Computed values

Q: What does DFT-HSE06 give for a C<sub>N</sub> center in wurtzite aluminum nitride (space group P6<sub>3</sub>mc) (charge +2, spin 1/2, about Cs symmetry, nucleus: Al with 4 N at 1.86 to 2.01 Å, 3.02 Å from the atom with the most spin, mean of 2 alike) (remark: this charge is never the stable one; the ground state is unsure; the isotropic part lacks core polarization)?
A: The a<sub>iso</sub>(²⁷Al) is 23.6 MHz and the ²⁷Al dipolar hyperfine coupling b (A<sub>∥</sub> = a<sub>iso</sub> + 2b) is 3.16 MHz.

Q: What does r2SCAN on HSE06 geometries give for As on O's site in α-Al2O3 (space group R-3c) (charge 0, spin 1/2, about C2 symmetry, nucleus: Al with 5 O at 1.76 to 2.17 Å and 1 As at 2.15 Å, 2.15 Å from the atom with the most spin, mean of 2 alike) (remark: the isotropic part lacks core polarization)?
A: The a<sub>iso</sub>(²⁷Al) is -26.3 MHz and the ²⁷Al dipolar hyperfine coupling b (A<sub>∥</sub> = a<sub>iso</sub> + 2b) is 0.97 MHz.